When CdSb2 in I4_122 is calculated with r2SCAN+rVV10, the shear modulus G is 16 GPa and the Young's modulus is 41 GPa. When AsHgMoPSe2 in P3m1 is calculated with DD-RSH-CAM with spin-orbit coupling, the theoretical excess of the smallest direct bandgap over the fundamental bandgap at the DD-RSH-CAM level is 0.00 eV. When LaN2O4SrTaZr in P2_1 (gap: HSE06, wavelength: 775, thickness: 500) is calculated with r2SCAN with independent particles and HSE06's gap, where absorption reaches 1 per μm (remark: by direct transitions alone, 0.30 eV above the indirect gap), the photon energy at α = 1 × 10⁴ cm⁻¹ is 3.45 eV. We ran r2SCAN+rVV10 on a (10-12)-oriented Bi4GeSe7 surface in P-3m1 and found that its specific surface energy is 0.48 J m-2. When GeMgN4Ti4 in P6_3/mmc is calculated with phonons alone in r2SCAN, at 300 K, the r2SCAN electron mean free path at 300 K is 2.2 nm. When F6FeKLiRb in F-43m is calculated with r2SCAN, the proportion of the positive part of the thermal expansion coefficient α at 300 K cancelled by phonons with Grüneisen parameter γ < 0, from the r2SCAN functional is 0.00 %. We ran Boltzmann equation in r2SCAN+rVV10 on AlMg2N4V in I-4 (temperature: 300) and found that its directionally averaged lattice thermal conductivity κ_L at 300 K from the r2SCAN phonon BTE is 62.68 W/(m K), its lattice thermal conductivity along the least conductive direction at 300 K (dispersion-corrected r2SCAN) is 61.9 W/(m K), its max-to-min anisotropy ratio of the phonon thermal conductivity at 300 K from r²SCAN BTE calculations is 1.04, its ⟨Γ/ω⟩ (phonon BTE, r2SCAN, 300 K) is 0.37 % and its relative coherence contribution to the lattice thermal conductivity at 300 K (BTE, r2SCAN) is 0.26 %. We ran r2SCAN on CuLa2SeSi in P6_3/mmc (spin-orbit: if heavy) and found that its ρ_ph(300 K) along the most conductive axis is 43.04 μΩ-cm, its resistivity anisotropy ρ_max/ρ_min is 2.89, its r2SCAN Ziman electron-phonon resistivity at 77 K, SOC-corrected where applicable is 9.58 μΩ-cm, its temperature coefficient of the phonon-limited resistivity at 300 K (r2SCAN, with any spin-orbit correction) is 0.356 % per K, its Drude momentum relaxation time of electrons at 300 K in r2SCAN, with any spin-orbit coupling correction included is 13.4 fs and its Drude plasma energy at the r2SCAN level, with any correction for the spin-orbit interaction is 2.57 eV. When Cu3Hg2Ga3Si4Te16 in P-4 (temperature: 300) is calculated with r2SCAN, the largest principal value of the r2SCAN BTE lattice thermal conductivity tensor at 300 K is 1.89 W/(m K), the mean κ_lat at 300 K with no phonon–isotope scattering (r2SCAN phonon BTE) is 1.59 W/(m K), the four-phonon (4ph) share of scattering among the phonons responsible for heat transport at 300 K from the Peierls–Boltzmann equation in r2SCAN is 12.0 %, the thermal-conductivity-weighted median phonon mean free path at 300 K from r2SCAN BTE calculations is 95.3 nm, the phononic thermal conductivity κ_ph parallel to the crystallographic a axis at 300 K from the BTE at the r2SCAN level is 1.42 W/(m K) and the r2SCAN lattice thermal conductivity κ_L in the b direction at 300 K from the phonon Boltzmann equation is 1.42 W/(m K). When Al2O6Se in P4_2/mnm is calculated with r2SCAN, the theoretical density is 4.76 g/cm3, the energy relative to competing phases is 34 meV per atom and the cohesive energy (E_coh) is 5.06 eV per atom. When Nb2Ti in P-3m1 (spin-orbit: if heavy) is calculated with r2SCAN, the logarithmic moment ω_log of the Eliashberg spectral function at the r2SCAN level, after any spin-orbit correction is 14.7 meV, the London magnetic penetration depth of the defect-free crystal (r2SCAN plus any SOC correction) is 58 nm, the r2SCAN superconducting coherence length in the clean limit, including any spin-orbit correction is 10 nm, the r2SCAN pairing gap variation over the Fermi surface, with spin-orbit correction if any is 17 % and the electron–phonon coupling constant times mean square phonon energy (r2SCAN, including any spin–orbit correction) is 408 meV². We ran r2SCAN on Cu3Pd in I4/mmm and found that its theoretical density is 9.96 g/cm3, its energy relative to competing phases is -11 meV per atom, its cohesive energy (E_coh) is 4.04 eV per atom and its density of states at the Fermi energy is 0.30 per eV per atom. We ran AMSET without the carriers' screening of phonons (r2SCAN's bands fitted to HSE06's, with spin-orbit coupling) on HgP2 in Pna21 (temperature: 300, bands: hse06, carriers: holes, doping: 19) and found that its AMSET hole drift mobility at T = 300 K is 83 cm²/Vs, its AMSET hole mobility along the second-best axis at 300 K is 97 cm²/Vs, its POP share of the total hole scattering rate at 300 K (pure crystal) is 97 %, its hole POP scattering rate at 300 K (undoped crystal) is 40.0 per ps, its μ_h (p = 10¹⁹ cm⁻³, 300 K, AMSET) is 60 cm²/Vs and its AMSET-predicted p-type electrical conductivity at a carrier density of 10¹⁹ cm⁻³ and T = 300 K is 96 S/cm. We ran r2SCAN on O8Pd3Sn in P2/m and found that its enthalpy of formation is -0.77 eV per atom. We ran r2SCAN+rVV10 on Cd7Se13Si3 in R3 and found that its theoretical density is 4.93 g/cm3 and its cohesive energy (E_coh) is 3.08 eV per atom. We ran optB86b-vdW on SnTe7Y2 in Cmmm and found that its theoretical energy band gap is 0.00 eV. When CsRbCd3Te4 in Ima2 is calculated with Meep, on r2SCAN+rVV10 with the gap of HSE06, the polarization extinction ratio (PER) of the wire grid at 248 nm is 37.5 dB and the wire-grid polarizer transmittance at 248 nm is 43 %. When HfN4Zr2 in Fd-3m is calculated with r2SCAN, the incompressibility is 221 GPa. When Ba4Ge15In8 in R3 is calculated with HSE06, the theoretical energy band gap is 0.89 eV. We ran r2SCAN on a (100)-oriented O27Pt8Y8 surface in P-4m2 and found that its specific surface energy is 1.18 J m-2. When the (103) surface of CaAu2Ga8 in I4/mmm is calculated with PBEsol, the WF is 3.99 eV. We ran r2SCAN on FePd in P4/mmm and found that its shear modulus G is 50 GPa and its Young's modulus is 136 GPa. When HfLaO6Ta in Pna2_1 (temperature: 300) is calculated with r2SCAN, the r2SCAN BTE lattice thermal conductivity along c at 300 K is 8.08 W/(m K). When Be2Ga2O5 in Ima2 is calculated with PBEsol, the enthalpy of formation is -2.14 eV per atom.